Computed values

According to transition-state theory on optB88-vdW//r2SCAN+rVV10, (cyclopentadienyl)trimethoxohafnium adsorbed on a full inhibitor layer of acetylacetone (enol) (bound by Hacac → C5H7O2* + ½ H2; 2.7 per nm²) on clean Cu(111) surface (lateral cell area: 1.48 nm²) (remark: not checked against measurements; the inhibitors move aside, over an unknown barrier; with estimated vibrations) has a log10(k_des/s⁻¹) for molecular desorption at 150 °C of 9.9, a log10(k_des/s⁻¹) for molecular desorption at 250 °C of 11.5 and a log10(k_des/s⁻¹) for molecular desorption at 350 °C of 12.6. At the transition-state theory on ωB97M-V//r2SCAN+rVV10 level, H2 adsorbed on amorphous SiO2 with 4.1 OH per nm², carrying the product of O-H* + CoCp(CO)2 → O-Co(CO)2* + CpH (1.45 nm² cell) (remark: not checked against measurements; one patch of a glass that a learned potential made; the precursor's own reaction is doubtful; the slab has a lower form) shows a log10(k_des/s⁻¹) for molecular desorption at 150 °C of 12.4, a log10(k_des/s⁻¹) for molecular desorption at 250 °C of 12.3, a log10(k_des/s⁻¹) for molecular desorption at 350 °C of 12.2 and a log10(k_des/s⁻¹) for molecular desorption at 450 °C of 12.1.